Computed values

Calculations on polar orthorhombic (Pca21) ZrO2 with Sc on 12.5% of the cation sites and Ta on 12.5% of the cation sites (stress-free, one quasi-random Zr24Sc4Ta4O64 cell) with DFT (PBEsol) (remark: not checked against measurements) yield a theoretical band gap (counting any defect levels) of 3.55 eV.

With HSE06 on r²SCAN+rVV10 geometries, we obtain for wurtzite Al0.67Sc0.33N with La on 2.08% of the cation sites (stress-free, one quasi-random Al31Sc16LaN48 cell, lowest unconstrained path found for polarization reversal in 48 formula units) a theoretical band gap (at the transition state) of 4.09 eV.

With HSE06 on r²SCAN+rVV10 geometries, we obtain for (In, H) co-doped anatase TiO2 (2 In_Ti + 2 H_i in 8 f.u.) (lowest-energy configuration found, zero stress, space group P1) (remark: not checked against measurements) a theoretical band gap of 3.67 eV.

Calculations on zb-GaN:B with B on 20.8% of cation sites (σ = 0, single SQS configuration, Ga38B10N48) with r²SCAN+rVV10 (remark: the same calculation in HSE06 missed its lab check) yield a theoretical band gap (counting any defect levels) of 2.69 eV.

Calculations on wurtzite-type AlN with zinc substituted on 16.7% and hafnium on 16.7% of the cation sites ((0001) film, -1% biaxial strain, one Al32Zn8Hf8N48 SQS) with DFT (r2SCAN) (remark: the same calculation in HSE06 missed its lab check) yield a theoretical band gap (counting any defect levels) of 2.34 eV.

With HSE06 on r²SCAN+rVV10 geometries, we obtain for TiO2 (brookite, 4 Hf in place of Ti per 8 f.u. cell) (single stress-free SQS cell, P1) (remark: not checked against measurements; the brookite cell's phonons weren't tested) a theoretical band gap of 4.33 eV.

Calculations on antipolar orthorhombic (Pbca) ZrO2 with Al on 6.25% of the cation sites and compensating vacancies on 1.56% of the O sites (clamped to the polar phase's (001) plane at +1% biaxial strain, in its own lowest orientation, one quasi-random Zr30Al2O63 cell) with DFT (PBEsol) (remark: not checked against measurements) yield a theoretical band gap (counting any defect levels) of 3.60 eV.

With DFT (PBEsol), we obtain for monoclinic (P21/c) Hf0.25Zr0.75O2 with uncompensated vacancies on 1.56% of the O sites (stress-free, one quasi-random Zr24Hf8O63 cell) (remark: not checked against measurements) a theoretical band gap (counting any defect levels) of 1.22 eV.